monoclinic hafnia, tantalum interstitial (Ta(i)), charge 0, spin 1/2, about C1 symmetry, nucleus: Hf with 7 O at 2.02 to 2.23 Å, 3.35 Å from the atom with the most spin by DD-PBE0 on HSE06 geometries (remark: hardly checked against measurements for such a metal; the orbital term is left out, and may be large; the isotropic part lacks core polarization) -> ¹⁷⁷Hf isotropic hyperfine parameter a_iso 8.08 MHz, axial part (A∥ − A_iso)/2 of the ¹⁷⁷Hf hyperfine tensor 0.20 MHz
ordered Hf0.5Zr0.5O2 [Pc], vacancy–hydrogen defect pair (V(O)–H(i)), polar orthorhombic phase, Hf and Zr in alternate (001) planes, charge -2, spin 1/2, on the O site with 1 Hf and 2 Zr at a mean 2.11 Å, about C1 symmetry, nucleus: Hf with 7 O at 2.05 to 2.24 Å, 3.55 Å from the atom with the most spin by HSE06 hybrid DFT (remark: hardly checked against measurements for such a metal; the isotropic part lacks core polarization) -> ¹⁷⁷Hf isotropic hyperfine parameter a_iso 10.2 MHz, axial part (A∥ − A_iso)/2 of the ¹⁷⁷Hf hyperfine tensor 0.21 MHz